DFT results

Crystal & System & experiment & Theory & Remark & Result \\
\hline
Sr$_{3}$SnO(100)/Sc$_{4}$C$_{3}$(100) interface & - & - & r²SCAN+rVV10 & - & shortest distance across 2.13 Å \\
interfacial P occupying an Ge-or-Si site in the CoSi$_{2}$(001)/Si$_{0.5}$Ge$_{0.5}$(001) contact & sheet concentration of 0.81×10¹⁴ atoms/cm² & - & r2SCAN meta-GGA & an idealized interface; this method failed its lab check & shift of the electron barrier (doped less clean) -0.12 eV \\
monoclinic MoO$_{2}$(010)/NbIr$_{3}$(111) interface & - & - & r²SCAN+rVV10 & - & work of separation 2.94 J/m²; shortest distance across 1.94 Å; contact potential 0.82 eV \\
NbSb$_{2}$(001)/Cu$_{2}$GeS$_{3}$(010) interface & - & - & r²SCAN+rVV10 & this method failed a lab check: work of separation & work of separation 2.34 J/m² \\
La$_{4}$Ti$_{3}$O$_{12}$(0001)/Te$_{4}$O$_{9}$(0001) interface & - & - & r²SCAN+rVV10 & - & work of separation 0.93 J/m²; shortest distance across 2.65 Å; interface dipole -0.92 eV \\
Fdd2 Au2O3(100) on I-42d SiO2(110) & - & - & r²SCAN+rVV10 with HSE06 band edges & - & valence offset (film less substrate) 1.24 eV; conduction offset (film less substrate) -4.08 eV \\
tetragonal ZrO$_{2}$(100)/SrMnO$_{3}$(100) interface & - & - & r²SCAN+rVV10 & - & work of separation 2.22 J/m²; shortest distance across 1.91 Å; interface dipole -1.59 eV \\
Mg incorporated on Ge or Si sites at the boundary between the Si$_{0.75}$Ge$_{0.25}$ layer and the underlying Si(110) & sheet concentration of 1.19×10¹⁴ atoms/cm² & - & HSE06 hybrid DFT & another sort of site lies lower; the alloy is an ordered stand-in & energy relative to the main interface site (in place of Si, in the interior of Si) 0.26 eV; energy relative to the main interface site (as an interstitial, in the interface) 0.02 eV; energy relative to the main interface site (in place of Si, in the first atomic layer of Si0.75Ge0.25) 0.01 eV; energy relative to the main interface site (in place of Si, in the second atomic layer of Si0.75Ge0.25) 0.00 eV; energy relative to the main interface site (in place of Si, in the interior of Si0.75Ge0.25) -0.04 eV \\
BaF$_{2}$(110)/Mg$_{3}$NF$_{3}$(100) interface & - & - & r²SCAN+rVV10 with HSE06 band edges & - & valence offset (film less substrate) -4.00 eV; conduction offset (film less substrate) -0.65 eV \\
Pd$_{5}$In$_{3}$ on top of GaN(000$\bar{1}$) & - & - & r2SCAN meta-GGA & - & interface energy 1.75 J/m² \\
F-43m CdSe(110) on Pnma SrH2(011) & - & - & r²SCAN+rVV10 & - & work of separation 1.18 J/m²; shortest distance across 1.88 Å; interface dipole 1.65 eV \\
PtSi on top of CdTe(001) & - & - & r2SCAN meta-GGA & - & interface energy 0.85 J/m² \\
ErMg(100)/RbNdO$_{2}$(10$\bar{1}$4) interface & - & - & r²SCAN+rVV10 & this method failed a lab check: work of separation & work of separation 1.70 J/m² \\
interface between largely disordered IrTi and HfO$_{2}$, interfacial oxygen 7 nm⁻² & - & - & r2SCAN meta-GGA & a learned potential made the glass; this method failed its lab check & effective work function 4.570 eV \\
F-43m GaP(110) on P-4m2 AlGaAs2(100) [zincblende (110)] & - & - & HSE06 hybrid DFT & not checked against measurements & valence offset (film less substrate) -0.31 eV; conduction offset (film less substrate) 0.14 eV \\
4H-SiC channel with a Si$_{0.7}$Er$_{0.3}$O$_{1.85}$ dielectric & - & - & r2SCAN meta-GGA & a learned potential made the glass & insulator density 4.060 g/cm³; insulator's optical permittivity 2.572 \\
Co$_{2}$MnGe(100) on top of rhombohedral CuAlO$_{2}$(01$\bar{1}$2) & - & - & r²SCAN+rVV10 with HSE06 band edges & this method failed a lab check: a barrier's change between two metals on one substrate & electron barrier 1.59 eV; hole barrier 1.90 eV \\
In$_{0.4375}$Ga$_{0.5625}$As$_{0.8125}$P$_{0.1875}$/In$_{0.625}$Ga$_{0.375}$P heterojunction on a (001) GaAs substrate & - & - & HSE06 with spin–orbit coupling & - & electron barrier from the first layer into the second 0.285 eV; hole barrier from the first layer into the second 0.476 eV; calculated first layer's gap 0.985 eV; calculated second layer's gap 1.745 eV \\
Mo3Hf on amorphous ZrO2 & - & - & r2SCAN meta-GGA & a learned potential made the glass & work function of the parted electrode 3.854 eV; unrelaxed work of separation 3.452 J/m² \\
Ti$_{2}$AlN(0001)/hexagonal CdS(10$\bar{1}$0) interface & - & - & r²SCAN+rVV10 & this method failed a lab check: work of separation & work of separation 2.57 J/m² \\
ZnTe(100)/CuInTe$_{2}$(001) interface, lattice match 2 & - & - & r²SCAN+rVV10 & not checked against measurements & valence offset (film less substrate) -0.61 eV; conduction offset (film less substrate) 0.68 eV \\
HfRu on top of CdSe(0001) & - & - & r²SCAN with HSE06 band edges & this method failed its lab check & electron barrier -0.27 eV; hole barrier 1.69 eV \\
ZrGa on InAlAs2(001) & - & - & r2SCAN meta-GGA & - & interface energy -0.55 J/m² \\
NiSi(001)/Si(001) junction with Pd replacing Ni at the interface & sheet concentration of 1.12×10¹⁴ atoms/cm² & - & HSE06 hybrid DFT & the contact is strongly strained; an idealized interface; the same calculation in r2SCAN failed its lab check & energy relative to the main interface site (in place of Ni, in the fourth atomic layer of NiSi) 0.00 eV; energy relative to the main interface site (in place of Ni, in the interior of NiSi) 0.37 eV \\
Pnma SrZrO3(010) on Fm-3m Pt(100) & - & - & r²SCAN+rVV10 & this method missed its lab check & electronic permittivity of the film along the normal 4.25 \\
interface between crystalline Ti$_{3}$YN$_{4}$ and HfO$_{2}$, interfacial oxygen 4.5 nm⁻² & - & - & r2SCAN meta-GGA & a learned potential made the glass & work function of the parted electrode 4.803 eV \\
CuPd(110)/wurtzite-structured AlN(11$\bar{2}$0) interface & - & - & r²SCAN+rVV10 & - & spacing 2.02 Å \\
Mg$_{2}$Sn(111)/Y$_{2}$SiO$_{5}$(11$\bar{1}$) interface & - & - & r²SCAN+rVV10 & - & work of separation 1.16 J/m²; shortest distance across 1.97 Å; interface dipole 1.35 eV \\
Hf$_{3}$AlN(001)/PtSe$_{2}$(0001) interface & - & - & r²SCAN+rVV10 & - & work of separation 1.83 J/m²; shortest distance across 2.59 Å; contact potential -1.24 eV \\
As substituting for Si at the ZrSi$_{2}$(010)/Si(001) interface & sheet concentration of 1.69×10¹⁴ atoms/cm² & - & HSE06 hybrid DFT & an idealized interface; the same calculation in r2SCAN failed its lab check & shift of the electron barrier (doped less clean) -0.06 eV \\
GaN channel with a Sc$_{0.7}$Zr$_{0.3}$O$_{1.65}$ dielectric & - & - & r²SCAN with hybrid band edges & a learned potential made the glass; this method failed a lab check: barrier for electrons & electron barrier 1.584 eV \\
Pt(111) on Ta2O5(110) (B-type pentoxide structure) & - & Pt on Ta2O5: Schottky barrier for electrons = 0.7 eV (film, in Pt/Ta2O5/HfO2-x/Ti memristor stack) & r²SCAN+rVV10 with HSE06 band edges & - & electron barrier 2.57 eV \\